optB88-vdW run on CaSr2Ba3 (100) [#65], 9.9 Å thick finished: work function φ = 2.44 eV
SevenNet-l3i5 (machine-learned potential) run on scheelite yttrium orthoniobate finished: E_f = -3.09 eV per atom
r²SCAN run on diarsenic pentaselenide [#43], P(Se) defect (next to 1 As and 1 Se), substituted fraction x = 1/20 (remark: doubtful) finished: computed max. energy gap near EF = 1.005 eV
PBEsol+D3(BJ) run on Cu2ZnSnS4 [I-4], Se substituting for Zn, 1 in 4 finished: computed energy gap between occupied and unoccupied states = 0.153 eV
LDA run on Zn2Rh2Ba (100) [#139], 11.2 Å thick (remark: doubtful) finished: D(E) averaged from about 0.2 eV below to about 0.2 eV above EF = 0.726 states/eV per atom
r²SCAN run on Sr3YZn4 [P4/mmm] finished: unit cell dimension a = 3.793 Å, unit cell dimension c = 15.21 Å, theoretical density = 4.652 g/cm^3, ⟨dNN⟩ = 3.214 Å, shortest nearest-neighbor distance = 2.995 Å
HSE06 run on WK2Cl4Br2 [#87], Cu(i) (q = 0) defect, 36-atom supercell finished: highest spin moment of any atom = 1.669 μB
SG4 run on Ti5GeSb2 [#15], Si(Ge) defect, substituted fraction x = 1/4 (remark: doubtful: it includes the strain energy of another functional's geometry) finished: substitutional energy = -0.35 eV
HSE06 run on TcCs2Br4I2 (101) [#139], 12.4 Å thick finished: work function φ = 5.52 eV
LDA run on SnSc2O2 [#139] (remark: without LO-TO splitting) finished: highest-frequency Γ mode without LO–TO splitting = 645 1/cm
LDA run on Hf3Te2 [#139] finished: D(E) averaged from about 0.4 eV below to about 0.4 eV above EF = 0.633 states/eV per atom
PBEsol run on Cd4S3Se [Pm], neutral Cd interstitial, 32-atom cell, from the pure elements finished: defect formation enthalpy ΔHf = 1.99 eV